First-principles data

Compound	Symmetry	Case	Method	Remark	m_e* [m0]	experiment
monoclinic VTaO₅	Pm	at p = 5 GPa	DFT-r2SCAN	doubtful	0.89	-
tetragonal PbZrBa₂O₆	P4/mmm	-	DFT-PBE	-	0.18	-
orthorhombic ordered Ga₀.₂Al₀.₈As	Imm2	-	r2SCAN+D3(BJ)	doubtful	0.33	-
high quartz (SiO₂)	-	(0001) in-plane biaxial strain of -2.4%	DFT-PBE	-	0.53	SiO2 (amorphous): electron mass = 0.5 m_e (film, tunnelling effective mass, thermally grown thin oxide, Fowler-Nordheim tunnelling)